Calculated properties

Formula & Symmetry & Case & Theory & Longest Pb–X distance (X = first-shell neighbor) [Å] & Strain perpendicular to the (010) plane [%] \\
\hline
PbGeSSe & Pmc2$_{1}$ & -1% biaxial strain parallel to (010) & GGA-PBEsol & 3.549 & 1.134 \\